formula	space group	method	largest longitudinal e [C/m²]	largest longitudinal d [pC/N]	largest shear d [pC/N]	size of hydrostatic d [pC/N]	largest longitudinal g [mV m/N]	largest thickness coupling k2 [%]
YBi2MnO6	P1	r2SCAN+U and HSE06	3.79	35.3	49.7	29.3	104	27.5
NaCaBe2(BO3)2F	No. 9	r2SCAN	0.23	4.2	8.0	0.3	55.7	0.5